Calculated properties

HSE gives La4Ir2O9 (space group No. 150) a net moment of 0.0 μB per atom. r²SCAN predicts that Ta4W3C6 (space group No. 146) has a net moment of 0.0 μB per atom. r2SCAN+rVV10 predicts that TlInTeO6 (space group No. 65) has a net moment of 0.0 μB per atom. DD-r2SCANH with spin-orbit coupling gives Li2LuSiN3 (space group No. 12) a calculated band gap of 4.5 eV. HSE06 with spin-orbit coupling where it matters, over all directions gives ilmenite-type ZnSnO3 a mean electron mass of 0.25 electron masses. HSE predicts that CuMgO2 (space group No. 67) has a volume of 9 Å³ per atom. r²SCAN gives Ni16Pt16Ge6Si24BAs (space group No. 1) a density of 9.92 g/cm³ and a states at Fermi level of 0.32 per eV per atom. r²SCAN predicts that Er2TiTa2Si4 (space group No. 62) has a shear modulus of 100 GPa and a Young's modulus of 244 GPa. r2SCAN, with faces that a learned potential relaxed and DFT didn't gives NaSn2Sb2 (space group No. 166) a formation energy of a 5 nm particle, from slabs that a learned potential relaxed and DFT didn't of -0.073 eV per atom. a fit to the RPA's screening (on r2SCAN's bands) predicts that HgSc2F6 (space group Fd-3m) has an inverse range of the screening of 1.28 Å⁻¹. r2SCAN+rVV10 predicts that TlCdCl3 (space group No. 62) has a bulk modulus of 38 GPa. derived from HSE06, and from the study of a defect (r2SCAN, against HSE06's band edges, with one trapped carrier's self-interaction removed), and from the study of a defect (r2SCAN, against HSE06's band edges) predicts that an interstitial H atom (H_{i}) in Li2Ga2TiGeO8 (space group No. 19) has a formation energy of H⁺ at hydrogen's donor level of 1.43 eV. r²SCAN predicts that the (10-10) surface of AcGe3 (space group P63/mmc) has a surface energy of 0.7 J/m². r²SCAN gives Ge2MoN4 (space group No. 194) a bulk modulus of 101 GPa. r²SCAN gives Ta3Co8Ni (space group No. 123) a volume of 12 Å³ per atom. HSE predicts that CdIn2GeN4 (space group I-4) has a calculated band gap of 1.0 eV.